Simulation summary

When an ordered monolayer of the alcohol C18H38O (R-OH → RO* + H*, R = octadecyl, H* on a surface anion) on clean wurtzite ZnO(10-10) (packing density 2.98 molecules/nm², 1 per supercell) is calculated with r²SCAN+rVV10 on rev-vdW-DF2 geometries (remark: this kind of calculation missed its lab check; such changes were mostly too negative), the change in work function on coating (the step in the vacuum level, with no band bending) is -0.72 eV. When an ordered monolayer of the thiol C10H5F17S (R-SH → RS* + H*, R = 1H,1H,2H,2H-perfluorodecyl, H* on a surface anion) on clean rutile TiO2(110) (packing density 3.49 molecules/nm², 2 per supercell) is calculated with rev-vdW-DF2 (remark: this kind of calculation missed its lab check; sensitive to the slab's thickness; such changes were mostly too negative; protons moved, so the layer isn't quite the equation's product), the change in work function on coating (the step in the vacuum level, with no band bending) is 0.18 eV. When an ordered monolayer of the phosphonic acid C12H11O3P (R-PO(OH)2 → RPO3H* + ½ H2, R = biphenyl-4-yl) on bare (111)-oriented iridium surface (packing density 5.24 molecules/nm², 2 per supercell) is calculated with rev-vdW-DF2 (remark: this kind of calculation missed its lab check; such changes were mostly too negative), the change in work function on coating is -3.28 eV. When an ordered monolayer of the amine C4H11N (R-NH2 → RNH2*, R = butyl) on bare La2O3(0001) in its hexagonal polymorph (packing density 3.74 molecules/nm², 2 per supercell) is calculated with r²SCAN+rVV10 on rev-vdW-DF2 geometries (remark: this kind of calculation missed its lab check; such changes were mostly too negative), the change in work function on coating (the step in the vacuum level, with no band bending) is -1.17 eV. We ran BEEF-vdW on rev-vdW-DF2 geometries on an ordered monolayer of the phosphonic acid C12H11O3P (R-PO(OH)2 → RPO3H* + H*, R = biphenyl-4-yl, H* on a surface anion) on unmodified GaN (10-10) surface (packing density 4.06 molecules/nm², 2 per supercell) (remark: this kind of calculation missed its lab check; such changes were mostly too negative; protons moved, so the layer isn't quite the equation's product) and found that its change in work function on coating (the step in the vacuum level, with no band bending) is 0.29 eV. We ran BEEF-vdW on rev-vdW-DF2 geometries on an ordered monolayer of the phosphonic acid C8H19O3P (R-PO(OH)2 → RPO3H* + H*, R = octyl, H* on a surface anion) on bare tetragonal SrTiO3(001), TiO2-ended (packing density 2.2 molecules/nm², 2 per supercell) (remark: this kind of calculation missed its lab check; such changes were mostly too negative) and found that its change in work function on coating (the step in the vacuum level, with no band bending) is -0.61 eV. When an ordered monolayer of the alcohol C18H38O (R-OH → RO* + H*, R = octadecyl, H* on a surface anion) on clean rutile GeO2(110) (packing density 4.2 molecules/nm², 3 per supercell) is calculated with rev-vdW-DF2 (remark: this kind of calculation missed its lab check; sensitive to the slab's thickness; such changes were mostly too negative; protons moved, so the layer isn't quite the equation's product), the change in work function on coating (the step in the vacuum level, with no band bending) is -2.24 eV. We ran r²SCAN+rVV10 on rev-vdW-DF2 geometries on an ordered monolayer of the phosphonic acid C11H25O3P (R-PO(OH)2 → RPO3H* + ½ H2, R = undecyl) on bare (111)-oriented platinum surface (packing density 3.75 molecules/nm², 1 per supercell) (remark: this kind of calculation missed its lab check; such changes were mostly too negative) and found that its change in work function on coating is -1.68 eV. When an ordered monolayer of the carboxylic acid C12H24O2 (R-COOH → RCOO* + ½ H2, R = undecyl) on bare (111)-oriented rhodium surface (packing density 5.36 molecules/nm², 1 per supercell) is calculated with optB88-vdW on rev-vdW-DF2 geometries (remark: this kind of calculation missed its lab check; such changes were mostly too negative; noisy by about 0.05 eV), the change in work function on coating is -1.71 eV. We ran r²SCAN+rVV10 on rev-vdW-DF2 geometries on an ordered monolayer of the phosphonic acid C11H25O3P (R-PO(OH)2 → RPO3H* + H*, R = undecyl, H* on a surface anion) on clean rutile SnO2(110) (packing density 4.66 molecules/nm², 2 per supercell) (remark: this kind of calculation missed its lab check; sensitive to the slab's thickness; such changes were mostly too negative; not every molecule is bonded to the surface; a proton has passed between the heads, so the equation gives their average form) and found that its change in work function on coating (the step in the vacuum level, with no band bending) is -1.49 eV. When an ordered monolayer of the phosphonic acid C7H9O3P (R-PO(OH)2 → RPO3H* + ½ H2, R = benzyl) on bare (111)-oriented gold surface (packing density 3.43 molecules/nm², 1 per supercell) is calculated with rev-vdW-DF2 (remark: this kind of calculation missed its lab check; such changes were mostly too negative; without the herringbone reconstruction), the change in work function on coating is -0.81 eV. When an ordered monolayer of the alkyne C8H6 (R-C≡CH → RCC* + ½ H2, R = phenyl) on unmodified RuAl (110) surface (packing density 3.99 molecules/nm², 2 per supercell) is calculated with optB88-vdW on rev-vdW-DF2 geometries (remark: this kind of calculation missed its lab check; r2SCAN+rVV10's magnetism here may be an artefact; such changes were mostly too negative; noisy by about 0.05 eV), the change in work function on coating is -1.15 eV. We ran optB88-vdW on rev-vdW-DF2 geometries on an ordered monolayer of the alkene C12H7F17 (Si-H* + R-CH=CH2 → Si-CH2CH2R*, R = 1H,1H,2H,2H-perfluorodecyl) on H-terminated Si(110) (one H per surface Si atom) (packing density 3.19 molecules/nm², 2 per supercell) (remark: this kind of calculation missed its lab check; such changes were mostly too negative) and found that its change in work function on coating (the step in the vacuum level, with no band bending) is 0.61 eV. When an ordered monolayer of the amine C8H19N (R-NH2 → RNH2*, R = octyl) on bare Al(111) (4.84 molecules per nm², 1 per cell) is calculated with r²SCAN+rVV10 on rev-vdW-DF2 geometries (remark: this kind of calculation missed its lab check; such changes were mostly too negative; a thicker slab binds a little more weakly), the change in work function on coating is -2.89 eV. When an ordered monolayer of the thiol C10H5F17S (R-SH → RS* + ½ H2, R = 1H,1H,2H,2H-perfluorodecyl) on unmodified ZrN (100) surface (packing density 3.82 molecules/nm², 2 per supercell) is calculated with optB88-vdW on rev-vdW-DF2 geometries (remark: this kind of calculation missed its lab check; such changes were mostly too negative; noisy by about 0.05 eV), the change in work function on coating is 2.64 eV. When an ordered monolayer of the sulfonic acid C10H5F17O3S (R-SO3H → RSO3* + H*, R = 1H,1H,2H,2H-perfluorodecyl, H* on a surface anion) on bare α-Al2O3(1-102) (2.05 molecules per nm², 1 per cell) is calculated with r²SCAN+rVV10 on rev-vdW-DF2 geometries (remark: this kind of calculation missed its lab check; such changes were mostly too negative), the change in work function on coating (the step in the vacuum level, with no band bending) is 0.12 eV. When an ordered monolayer of the alkene C8H3F5 (Ge-H* + R-CH=CH2 → Ge-CH2CH2R*, R = pentafluorophenyl) on H-passivated Ge(100)-2×1 surface with H–Ge–Ge–H dimers (packing density 3.13 molecules/nm², 2 per supercell) is calculated with optB88-vdW on rev-vdW-DF2 geometries (remark: this kind of calculation missed its lab check; such changes were mostly too negative), the change in work function on coating (the step in the vacuum level, with no band bending) is 0.59 eV. When an ordered monolayer of the phosphonic acid C8H19O3P (R-PO(OH)2 → RPO3H* + ½ H2, R = octyl) on bare Ni(111) (4.81 molecules per nm², 1 per cell) is calculated with optB88-vdW on rev-vdW-DF2 geometries (remark: this kind of calculation missed its lab check; such changes were mostly too negative; noisy by about 0.05 eV), the change in work function on coating is -1.21 eV. When an ordered monolayer of the sulfonic acid C4H10O3S (R-SO3H → RSO3* + H*, R = butyl, H* on a surface anion) on clean monoclinic ZrO2(001) (packing density 3.73 molecules/nm², 1 per supercell) is calculated with optB88-vdW on rev-vdW-DF2 geometries (remark: this kind of calculation missed its lab check; such changes were mostly too negative; the surface may rebuild to a lower form), the change in work function on coating (the step in the vacuum level, with no band bending) is -0.88 eV. We ran rev-vdW-DF2 on an ordered monolayer of the sulfonic acid C8H18O3S (R-SO3H → RSO3* + H*, R = octyl, H* on a surface anion) on unmodified AlN (10-10) surface (packing density 4.32 molecules/nm², 2 per supercell) (remark: this kind of calculation missed its lab check; such changes were mostly too negative) and found that its change in work function on coating (the step in the vacuum level, with no band bending) is -0.66 eV. When an ordered monolayer of the phosphonic acid C7H9O3P (R-PO(OH)2 → RPO3H* + ½ H2, R = benzyl) on bare Co(0001) (3.17 molecules per nm², 1 per cell) is calculated with rev-vdW-DF2 (remark: this kind of calculation missed its lab check; such changes were mostly too negative), the change in work function on coating is -1.80 eV. When an ordered monolayer of the phosphonic acid C10H6F17O3P (R-PO(OH)2 → RPO3* + H2, R = 1H,1H,2H,2H-perfluorodecyl) on bare (111)-oriented silver surface (packing density 2.78 molecules/nm², 1 per supercell) is calculated with BEEF-vdW on rev-vdW-DF2 geometries (remark: this kind of calculation missed its lab check; such changes were mostly too negative), the change in work function on coating is 2.21 eV. When an ordered monolayer of the thiol C6H6S (R-SH → RS* + H*, R = phenyl, H* on a surface anion) on bare β-Ga2O3(010) (2.91 molecules per nm², 2 per cell) is calculated with optB88-vdW on rev-vdW-DF2 geometries (remark: this kind of calculation missed its lab check; such changes were mostly too negative), the change in work function on coating (the step in the vacuum level, with no band bending) is -1.08 eV. When an ordered monolayer of the carboxylic acid C13H23F3O2 (R-COOH → RCOO* + ½ H2, R = 12,12,12-trifluorododecyl) on bare Ta(110) (4.35 molecules per nm², 1 per cell) is calculated with optB88-vdW on rev-vdW-DF2 geometries (remark: this kind of calculation missed its lab check; such changes were mostly too negative; noisy by about 0.05 eV; a carboxylate has bent over, and binds through its carbon too), the change in work function on coating is -0.27 eV. We ran r²SCAN+rVV10 on rev-vdW-DF2 geometries on an ordered monolayer of the carboxylic acid C19H38O2 (R-COOH → RCOO* + ½ H2, R = octadecyl) on bare (0001)-oriented rhenium surface (packing density 5.08 molecules/nm², 1 per supercell) (remark: this kind of calculation missed its lab check; such changes were mostly too negative) and found that its change in work function on coating is -1.96 eV. When an ordered monolayer of the phosphonic acid C8H19O3P (R-PO(OH)2 → RPO3H* + ½ H2, R = octyl) on bare Nb(110) (3.72 molecules per nm², 2 per cell) is calculated with rev-vdW-DF2 (remark: this kind of calculation missed its lab check; such changes were mostly too negative), the change in work function on coating is -2.00 eV. We ran rev-vdW-DF2 on an ordered monolayer of the thiol C8H18S (R-SH → RS* + ½ H2, R = octyl) on bare (110)-oriented copper surface (packing density 4.46 molecules/nm², 2 per supercell) (remark: this kind of calculation missed its lab check; without the metal adatoms that real thiolates bind; such changes were mostly too negative; a thicker slab binds a little more weakly) and found that its change in work function on coating is -0.65 eV. When an ordered monolayer of the sulfonic acid C6H6O3S (R-SO3H → RSO3* + ½ H2, R = phenyl) on unmodified TiN (100) surface (packing density 4.48 molecules/nm², 2 per supercell) is calculated with rev-vdW-DF2 (remark: this kind of calculation missed its lab check; such changes were mostly too negative), the change in work function on coating is 0.34 eV. We ran BEEF-vdW on rev-vdW-DF2 geometries on an ordered monolayer of the sulfonic acid C18H38O3S (R-SO3H → RSO3* + ½ H2, R = octadecyl) on bare W(110) (4.72 molecules per nm², 1 per cell) (remark: this kind of calculation missed its lab check; such changes were mostly too negative; its size may be too small, as electrons may leak into the layer) and found that its change in work function on coating is -3.32 eV.